Calculated properties

Sc4FeZn3 (P4/mmm, No. 123) | r²SCAN | density of states within about 0.2 eV of the Fermi level: 0.643 states/eV per atom | shear modulus (Hill average): 52.60 GPa | Young's modulus (Hill average): 132.2 GPa | elastic constant C11: 150.9 GPa | elastic constant C12: 53.75 GPa | elastic constant C13: 71.00 GPa
Y2SSe2 (R3m) | rev-vdW-DF2 (remark: without LO-TO splitting) | top optical phonon: 264 cm-1
Ca4RhAl3 (Pmm2, No. 25) | PBEsol | density of states within about 0.2 eV of the Fermi level: 0.593 states/eV per atom
gahnite (ZnAl2O4), (111) biaxial strain, ε = +3.6% | r2SCANh | calculated smallest direct gap: 4.923 eV
HfZr4In (Cmmm, No. 65) | PBEsol | density of states within about 0.2 eV of the Fermi level: 1.109 states/eV per atom | shear modulus (Hill average): 36.33 GPa | Young's modulus (Hill average): 97.60 GPa | Poisson's ratio (Hill average): 0.343 | longitudinal speed of sound in a polycrystal: 4.262 km/s | transverse speed of sound in a polycrystal: 2.082 km/s
Ga2Se3 (P61), +1% biaxial strain in the (10-10) plane | r²SCAN | mean electron mass: 0.18 m_e
Y2PdMn3Sn4 (P-4m2) | r²SCAN | net moment: 1.23 μB/atom
VAg6In (P4/mmm, No. 123) | r²SCAN (remark: not the ground state) | volume: 17.8 Å³/atom
PdInSb4 (P4/mmm) | LDA | density of states within about 0.2 eV of the Fermi level: 0.449 states/eV per atom
La4AgS7 (C2/m, No. 12), (010) biaxial strain, ε = -1.2% | PBEsol | energy relative to the unstrained cell: 2.514 meV/atom | mean in-plane stress, positive in tension: -1.361 GPa
SrCd4Ge3 (P4/mmm, No. 123) | r²SCAN | density: 6.602 g/cm³ | lattice constant a: 4.650 Å
Fe2InSi (P4/mmm, No. 123), ferromagnetic | PBEsol | lattice constant a: 2.817 Å | lattice constant c: 6.370 Å | density: 8.364 g/cm³ | mean distance to the nearest neighbour: 2.464 Å